First-principles data

We ran DFT-HSE06 on K2NiF4-type Rb2MgF4 and found that its theoretical lowest direct bandgap is 8.782 eV.
We ran DFT-HSE06 on LaYO3 (lanthanum yttriate) (P63/mmc, No. 194) and found that its theoretical lowest direct bandgap is 5.086 eV.
When Mg3ZnO4 (Pm-3m) (at 20 GPa) is calculated with HSEsol, the theoretical lowest direct bandgap is 6.165 eV.
When MgI2 (magnesium diiodide) (P63mc, No. 186) is calculated with HSE06+D3(BJ), the theoretical lowest direct bandgap is 4.796 eV.
We ran DFT (LDA) on RbLiCl2 (P4/nmm) (+0.8% uniaxial strain along [001]) and found that its theoretical lowest direct bandgap is 4.798 eV.
When ordered Rb0.5K0.5CaP (P4mm, No. 99) is calculated with rSCAN, the theoretical lowest direct bandgap is 2.221 eV.
We ran evGW@r2SCAN on Na2PbGeCl6 (R3, No. 146) and found that its theoretical lowest direct bandgap is 6.541 eV.
When beta-tungstia (Pbcn, No. 60) (+1% uniaxial strain parallel to [100]) is calculated with DSH, the theoretical lowest direct bandgap is 3.649 eV. In the lab, unstrained WO3 (P21/c) shows a smallest direct gap of 3.5 eV (direct optical gap, photoelectrochemical).